DFT results

## Si(100)-(2×1), with one OH and one H on each dimer, and every OH on the same side of the row versus amorphous SiO2 with 4.1 OH per nm², initial uptake of HfCl4 with no inhibitor, precursor pressure at the surface 10 Pa
transition-state theory on r2SCAN+rVV10 (no better than guessing on published processes) results
remark: this method missed its lab check on sticking probabilities; first steps on ideal surfaces, not a film's selectivity; one patch of a glass that a learned potential made; the slab has a lower form; this approach missed its lab check on selectivity
log10 of the uptake rate on hydroxylated Si over that on SiO2 (150 °C): 0.0
log10 of the uptake rate on hydroxylated Si over that on SiO2 (250 °C): -0.1
log10 of the uptake rate on hydroxylated Si over that on SiO2 (350 °C): -0.6